Simulation summary

DFT-PBEsol run on Pd6IrPt [P4/mmm] finished: volume = 14.5 Å³/atom
DFT-PBEsol run on Ba4Au2BiP [Pmmm] finished: volume = 31.4 Å³/atom